Calculated properties

| Compound | System | Method | Remark | Transition level above valence band of 4H-SiC (+1/0) [eV] | Transition level above valence band of 4H-SiC (0/-1) [eV] |
|---|---|---|---|---|---|
| Si vacancy near the interface of SiO₂ on the polar faces of 4H-SiC (model 4) | 6.4 Å into the 4H-SiC from interface 2, the C face, (000-1), of 4H-SiC against SiO2, at a site bonded to 4 C | HISS | one site in one model; the defect moves or rebonds away from this site; a broken-symmetry spin state; the same calculation in HSE06 missed its lab check | 2.30 | 2.10 |